1. CsFePuCl₆ (#5): r2SCAN+U Js 0.037 T
2. La₆AsSe₂S₃ (#12): r2SCAN+rVV10 elastic tensor component C11 184 GPa, elastic tensor component C12 26.2 GPa, elastic tensor component C13 31.8 GPa, elastic tensor component C22 135 GPa, elastic tensor component C23 81.3 GPa, elastic tensor component C33 127 GPa
3. Ca₂AlTaO₆ (#14): DFT-r2SCAN B/G 1.70, longitudinal sound velocity 7.71 km s⁻¹, transverse sound velocity 4.42 km s⁻¹, average elastic wave velocity vm 4.91 km s⁻¹, Debye temperature TD 656 K, theoretical minimum κL 1.9 W m⁻¹ K⁻¹
4. Rh₂ZnAl (#51): DFT-r2SCAN Zn-site Vzz -0.87 ×10²¹ V/m², EFG asymmetry (Zn) 0.99, magnitude of CQ(Zn) 2.58 MHz, highest zero-field quadrupole resonance frequency of the Zn nuclei 0.684 MHz, Al-site Vzz 0.48 ×10²¹ V/m², EFG asymmetry (Al) 0.98
5. La₄Pd₁₂As (#229): DFT-r2SCAN atomic volume 18.8 Å³/atom
6. SrMgSb₂ (#62): r2SCAN+rVV10 λ_dip (reflectance) 490 nm, reflectance R(λ_dip) 32 %
7. scheelite-type CsRuO₄: r2SCAN shifted to the HSE06 gap ordinary-ray index of refraction at a wavelength of 589 nm 1.85, real part of the refractive index for E ∥ c at 589 nm 1.90
8. C₂₄H₃₆N₂O₆S₂ (#2): r2SCAN+rVV10 atomic volume 8.7 Å³/atom
9. K2AgCeBr6 (P21/c): r2SCAN+U heat of formation -1.79 eV atom⁻¹
10. Y₃IrPt₂Zn₃ (#189): DFT-r2SCAN Ir–Zn nearest-neighbor distance 2.62 angstrom, Pt–Zn nearest-neighbor distance 2.78 angstrom, Y–Ir nearest-neighbor distance 2.88 angstrom
11. Fe2P2O7 (P-1): r2SCAN+U electron mass in a direction 38° away from the perpendicular to the b–c plane 11 mₑ, effective electron mass at 37° to the c direction 26 mₑ
12. LaHfN₂ (#166): DFT-r2SCAN interband ε2 at 0.5 eV 0.51, interband ε2 at 0.75 eV 25, interband ε2 at 1 eV 14, interband ε2 at 1.25 eV 6.4, interband ε2 at 1.5 eV 3.7, interband ε2 at 2 eV 1.5
13. C24H16Cl4Cu2FeN8 (P-1): r2SCAN+rVV10 Cu-site Vzz 16.9 ×10²¹ V/m², EFG asymmetry (Cu) 0.29, magnitude of CQ(Cu) 89.6 MHz, highest zero-field quadrupole resonance frequency of the Cu nuclei 45.4 MHz, Fe-site Vzz 4.14 ×10²¹ V/m², EFG asymmetry (Fe) 0.57
14. Sr₃Au₄ (#71): DFT-r2SCAN Fermi-level DOS projected onto Sr 4d orbitals (per eV per Sr atom) 0.48, Fermi-level DOS projected onto Au 5d orbitals (per eV per Au atom) 0.037
15. Ga2Se2S (I41md): DFT-HSE06 calculated Eg 2.89 eV
16. CrRu5 (Cm): DFT-r2SCAN D(EF) 0.79 per eV per atom
17. La2AuZn3Al4 (P-4m2): DFT-r2SCAN bandwidth of hyperbolic dispersion 0.00 eV, average interband ε₂ between 800 and 2500 nm 28
18. BaSi2O2N2 (Pbcn): DFT-r2SCAN electron effective mass along the c axis 0.45 mₑ, electron effective mass along b 0.45 mₑ, a-axis electron effective mass 30 mₑ
19. C38H34Br2P2Pd (P-1): r2SCAN+rVV10 distance to the convex hull 151 meV atom⁻¹, energy of cohesion 5.05 eV atom⁻¹, density 1.71 g/cc
20. Rb₃PdO₂ (#58): r2SCAN+rVV10 calculated smallest direct gap 0.37 eV
21. C₁₇H₁₆N₂ (#2): r2SCAN+rVV10 calculated smallest direct gap 2.67 eV
22. Fr₃AgF₄ (#71): r2SCAN + spin-orbit coupling r2SCAN-calculated gap including spin-orbit effects 2.40 eV
23. TiNi₄Al₃ (#123): DFT-r2SCAN atomic volume 12.2 Å³/atom
24. BeGaAlSe₄ (#82): DFT-r2SCAN number of electrons in occupied 4s states per Ga atom 1.0, band center ε_4s − E_VBM of occupied Ga states -6.77 eV, number of electrons in occupied 4p states per Ga atom 1.7, number of electrons in occupied 3p states per Al atom 1.6, number of electrons in occupied 4p states per Se atom 4.5, band center ε_4p − E_VBM of occupied Se states -2.33 eV
25. Pd₃InO₆ (#65): DFT-r2SCAN ⟨q_Bader⟩(Pd) 1.24 e, ⟨q_Bader⟩(In) 1.95 e, ⟨q_Bader⟩(O) -0.94 e
26. CaTeO3 (Pca21): r2SCAN+rVV10 shifted to the HSE06 gap na(589 nm) 1.94, nb(589 nm) 1.89, real part of the refractive index for E ∥ c at 589 nm 1.86
27. LuPtSi (#62): DFT-r2SCAN D(EF) 0.35 per eV per atom
28. K2PbCrCl6 (P-1): r2SCAN+U+rVV10 Cr–Cl nearest-neighbor distance 2.39 angstrom, Pb–Cl nearest-neighbor distance 2.83 angstrom, K–Cl nearest-neighbor distance 3.14 angstrom
29. Ti₂PdPtZn₄ (#115): DFT-r2SCAN Pd–Zn nearest-neighbor distance 2.65 angstrom, Ti–Pt nearest-neighbor distance 2.65 angstrom, Ti–Zn nearest-neighbor distance 2.65 angstrom, shortest Zn–Zn bond length 2.65 angstrom
30. Sr₅Sn₂P₆ (#55): r2SCAN+rVV10 splitting of the top two valence bands 0.00 eV
31. Mg₆MnN₅ (#193): DFT-r2SCAN conduction-band effective mass 1.30 mₑ
32. Sm(CN₂)Cl (#11): r2SCAN shifted to the HSE06 gap (remark: 4f levels left out) direct absorption onset at α = 1 μm⁻¹ 4.90 eV, calculated energy difference ΔE (absorption onset minus band gap) 0.34 eV, direct absorption onset at α = 10 μm⁻¹ 5.02 eV, α at 589 nm (direct transitions only) 0.00 per μm, ideal solar cell efficiency η (thickness L = 0.5 μm, direct absorption) 0.0 %